Simulation summary

added Ni atom in a-TiSi2O6, charge +1, mean over cells' lowest sites / r2SCAN (remark: this method missed its lab check; a learned potential made the glass) / distance from Ni to its nearest atom 1.90 Å